Calculated properties

rhombohedral LaAlO3 (space group R-3c) by r2SCAN => formation energy -3.69 eV/atom [observed: formation enthalpy -3588 kJ/mol for La2Al2O6, or -3.7185 eV/atom (298 K)]
Mn2PdCoFe4 (space group #139) by PBEsol+DMFT => theoretical band gap 0.00 eV
YNaK2Cl6 (space group #148), +3% biaxial strain in the (0001) plane, other dimensions held by SevenNet-0 (machine-learned potential) => energy relative to the unstrained cell 6.477 meV/atom, mean in-plane stress, positive in tension 1.048 GPa
orthorhombic tridymite (SiO2) (space group #20), -2% uniaxial strain along [100] by PBEsol (remark: doubtful) => hole mass (harmonic mean over directions) 2.729 m_e
CdK2SiTe4 (space group #121), +2% biaxial strain in the (110) plane by HSE06 => theoretical smallest direct gap 1.968 eV, energy relative to the unstrained cell 3.443 meV/atom, mean in-plane stress, positive in tension 0.790 GPa
LaPdP (space group P63/mmc) by WC => density of states within about 0.2 eV of the Fermi level 0.316 states/eV per atom
Al3Sc2P3S3 (space group #25) by r2SCAN => electron effective mass 1.39 m_e
Pt2GaS3 (space group Cm) by HSE06 (remark: doubtful: it includes the strain energy of another functional's geometry) => formation energy -0.44 eV/atom
Mo, +1.2% uniaxial strain along [001] by AM05 => density of states within about 0.2 eV of the Fermi level 0.616 states/eV per atom, mean Fermi velocity 7.995 10⁵ m/s, energy relative to the unstrained cell 2.884 meV/atom, uniaxial stress, positive in tension 5.063 GPa
Sr6SiGeO2 (space group P4/mmm) by HSE06 => bulk modulus 51 GPa
CuTiSiP (space group #129) by MACE-MPA-0 (machine-learned potential) => formation energy -0.56 eV/atom
HfTi2Zn3 (space group P4/mmm) by PET-OMat-S (machine-learned potential) => shear modulus (Hill average) 48.67 GPa, Young's modulus (Hill average) 127.6 GPa, elastic constant C11 139.5 GPa, elastic constant C12 99.27 GPa, elastic constant C13 99.22 GPa, elastic constant C33 137.8 GPa